Calculated properties

In the lab, InP (F-43m) shows a shear modulus of 33 GPa and a Young's modulus of 86 GPa. Within GGA-PBE, wurtzite indium phosphide (space group P63mc) is found to have a shear modulus (VRH average) of 31.08 GPa, an isotropic Young's modulus in the Voigt–Reuss–Hill (VRH) scheme of 79.42 GPa, a C11 of 104.6 GPa, a C12 of 42.32 GPa and a C13 of 30.54 GPa.

Hg2Zn2SeTe3 (space group Pm) was studied in Stillinger-Weber (force field), where its shear modulus (VRH average) equals 19.32 GPa and its isotropic Young's modulus in the Voigt–Reuss–Hill (VRH) scheme equals 51.55 GPa.

Experiment gives ZnO (P63mc) a shear modulus of 45.6 GPa (ceramic, pore-free), a Young's modulus of 125 GPa (ceramic, approximate, extrapolated to zero porosity, ultrasonic velocity) and a Poisson's ratio of 0.358 (single crystal). Experiment gives ZnO (hexagonal, point group 6mm, P63mc) a longitudinal speed of sound of 6400 m/s (single crystal, extensional mode). ZnO (zinc oxide) (space group F-43m) was studied in PBEsol+D3, where its shear modulus (VRH average) equals 18.51 GPa, its isotropic Young's modulus in the Voigt–Reuss–Hill (VRH) scheme equals 53.03 GPa, its relative total energy (P42/mnm phase taken as zero) equals -33.31 meV per atom, its νH equals 0.433 and its polycrystalline P-wave velocity equals 5.197 km s⁻¹.

Within PET-MAD-S 1.6 (machine-learned potential), LiRhIn2 (space group Fm-3m) is found to have a shear modulus (VRH average) of 39.17 GPa, an isotropic Young's modulus in the Voigt–Reuss–Hill (VRH) scheme of 103.4 GPa, a C11 of 116.3 GPa, a C12 of 85.14 GPa, a C44 of 71.30 GPa and a νH of 0.320.

Within LDA, Ga2SeS (space group P-3m1) is found to have a shear modulus (VRH average) of 20.91 GPa, an isotropic Young's modulus in the Voigt–Reuss–Hill (VRH) scheme of 52.39 GPa, a C11 of 112.7 GPa, a C12 of 29.69 GPa and a C13 of 11.26 GPa.

Pd6Si2Ge (space group P3) was studied in SevenNet-0 (machine-learned potential) (remark: doubtful: it relaxed to a cell whose proportions differ from the given one's by over 8%), where its shear modulus (VRH average) equals 22.76 GPa, its isotropic Young's modulus in the Voigt–Reuss–Hill (VRH) scheme equals 65.05 GPa, its highest zone-center phonon frequency of the computed cell equals 343.3 cm⁻¹, its relative energy E_rel (reference: P-6 ordering) equals 14.42 meV per atom, its νH equals 0.429 and its polycrystalline P-wave velocity equals 4.399 km s⁻¹.

Sn2Fe5HfGe2 (space group Cm) was studied in MACE-MPA-0 (machine-learned potential), where its shear modulus (VRH average) equals 38.64 GPa and its isotropic Young's modulus in the Voigt–Reuss–Hill (VRH) scheme equals 100.3 GPa.

When YAl2 (Fd-3m) is measured, the C11 is 171 GPa. Within MACE-MPA-0 (machine-learned potential), YAl2 (yttrium dialuminide) (space group Fd-3m) is found to have a shear modulus (VRH average) of 55.03 GPa, an isotropic Young's modulus in the Voigt–Reuss–Hill (VRH) scheme of 131.0 GPa, a C11 of 150.3 GPa, a C12 of 30.73 GPa, a C44 of 52.07 GPa and a νH of 0.191.

Within PET-OMat-S (machine-learned potential), YScN2 (space group P4/mmm) is found to have a shear modulus (VRH average) of 130.3 GPa, an isotropic Young's modulus in the Voigt–Reuss–Hill (VRH) scheme of 311.3 GPa, a C11 of 344.6 GPa, a C12 of 76.65 GPa, a C13 of 86.96 GPa and a C33 of 340.5 GPa.

Measurements on HfN (Fm-3m) find a shear modulus of 202 GPa (cubic), a Young's modulus of 530 GPa (fcc), a C11 of 679 GPa (rock salt), a C12 of 119 GPa (rock salt), a C44 of 150 GPa (rock salt) and a Poisson's ratio of 0.25 (cubic). Within MACE-MPA-0 (machine-learned potential), delta-hafnium nitride is found to have a shear modulus (VRH average) of 128.6 GPa, an isotropic Young's modulus in the Voigt–Reuss–Hill (VRH) scheme of 335.1 GPa, a C11 of 505.8 GPa, a C12 of 172.3 GPa, a C44 of 108.0 GPa and a νH of 0.303.

TiBaLiH6 (space group F-43m) was studied in PET-OMat-S (machine-learned potential), where its shear modulus (VRH average) equals 16.29 GPa, its isotropic Young's modulus in the Voigt–Reuss–Hill (VRH) scheme equals 41.52 GPa, its C11 equals 45.65 GPa, its C12 equals 23.13 GPa, its C44 equals 20.87 GPa and its νH equals 0.274.

ZnCd5S5Se (space group P31m) was studied in PET-OMat-S (machine-learned potential), where its shear modulus (VRH average) equals 18.67 GPa, its isotropic Young's modulus in the Voigt–Reuss–Hill (VRH) scheme equals 50.13 GPa, its C11 equals 78.07 GPa, its C12 equals 42.93 GPa, its C13 equals 36.27 GPa and its C33 equals 90.66 GPa.

Al3PAs2 (space group P3m1) (cell parameters taken from Ga3PAs2) was studied in PET-MAD-S 1.6 (machine-learned potential), where its shear modulus (VRH average) equals 42.19 GPa, its isotropic Young's modulus in the Voigt–Reuss–Hill (VRH) scheme equals 106.3 GPa, its C11 equals 138.7 GPa, its C12 equals 45.68 GPa, its C13 equals 36.75 GPa and its C33 equals 148.6 GPa.

Cd5S3Se2 (space group I-4m2) was studied in r²SCAN, where its shear modulus (VRH average) equals 16.25 GPa, its isotropic Young's modulus in the Voigt–Reuss–Hill (VRH) scheme equals 44.51 GPa, its C11 equals 84.54 GPa, its C12 equals 35.57 GPa and its C13 equals 50.77 GPa.

PtCoFe2 (space group Cmmm) was studied in MACE-MPA-0 (machine-learned potential), where its shear modulus (VRH average) equals 81.95 GPa, its isotropic Young's modulus in the Voigt–Reuss–Hill (VRH) scheme equals 217.3 GPa, its νH equals 0.326, its polycrystalline P-wave velocity equals 5.211 km s⁻¹, its polycrystalline transverse sound velocity equals 2.647 km s⁻¹ and its elastic Debye temperature θD equals 375.8 K.

Sn2NiPd (space group Pmn21) was studied in PET-OMat-S (machine-learned potential), where its shear modulus (VRH average) equals 29.90 GPa and its isotropic Young's modulus in the Voigt–Reuss–Hill (VRH) scheme equals 81.49 GPa.

CrWTaC (space group P3m1) was studied in MACE-MPA-0 (machine-learned potential), where its shear modulus (VRH average) equals 69.92 GPa, its isotropic Young's modulus in the Voigt–Reuss–Hill (VRH) scheme equals 188.5 GPa, its highest zone-center phonon frequency of the computed cell equals 499.5 cm⁻¹, its E − E(P-3m1 order, 0% unlike pairs) equals 2.218 meV per atom, its νH equals 0.348 and its polycrystalline P-wave velocity equals 4.733 km s⁻¹.

HfSr2GeO6 (space group Fm-3m) (at p = 5 GPa) was studied in LDA, where its shear modulus (VRH average) equals 124.8 GPa, its isotropic Young's modulus in the Voigt–Reuss–Hill (VRH) scheme equals 315.9 GPa, its C11 equals 420.5 GPa, its C12 equals 125.8 GPa and its C44 equals 111.7 GPa.

VZrHfN3 (space group I4mm) was studied in MACE-MPA-0 (machine-learned potential), where its shear modulus (VRH average) equals 111.3 GPa, its isotropic Young's modulus in the Voigt–Reuss–Hill (VRH) scheme equals 290.8 GPa, its C11 equals 414.9 GPa, its C12 equals 173.5 GPa, its C13 equals 164.7 GPa and its C33 equals 412.9 GPa.

Measurements on SiO2 (P3221) find a shear modulus of 29.47 GPa (quartz, single crystal, AT-cut plate, thickness-shear mode) and a Young's modulus of 76 GPa (quartz, single crystal, whisker, along whisker axis). Within PET-OMAD-S (machine-learned potential), α-quartz silica (space group P3221) is found to have a shear modulus (VRH average) of 40.75 GPa, an isotropic Young's modulus in the Voigt–Reuss–Hill (VRH) scheme of 87.54 GPa and a relative total energy (P41212 phase taken as zero) of -0.20 meV per atom.

Ba2S3 (space group I41md) was studied in PBE+D3, where its shear modulus (VRH average) equals 14.29 GPa, its isotropic Young's modulus in the Voigt–Reuss–Hill (VRH) scheme equals 37.71 GPa, its C11 equals 66.50 GPa, its C12 equals 2.83 GPa and its C13 equals 27.66 GPa.

Within PET-OMAD-S (machine-learned potential), InAlSc8N10 (space group R-3m) is found to have a shear modulus (VRH average) of 137.5 GPa, an isotropic Young's modulus in the Voigt–Reuss–Hill (VRH) scheme of 333.4 GPa, a C11 of 392.7 GPa, a C12 of 98.77 GPa, a C13 of 88.16 GPa and a C33 of 402.3 GPa.

Mg2PCl (space group R3m) was studied in PBE+D3, where its shear modulus (VRH average) equals 11.36 GPa, its isotropic Young's modulus in the Voigt–Reuss–Hill (VRH) scheme equals 30.58 GPa, its C11 equals 72.09 GPa, its C12 equals 40.33 GPa and its C13 equals 18.70 GPa.

CdAs2O6 (cadmium metaarsenate) (space group P-31m) was studied in PET-OMat-S (machine-learned potential), where its shear modulus (VRH average) equals 58.74 GPa, its isotropic Young's modulus in the Voigt–Reuss–Hill (VRH) scheme equals 152.8 GPa, its C11 equals 296.2 GPa, its C12 equals 126.1 GPa, its C13 equals 61.41 GPa and its C33 equals 150.8 GPa.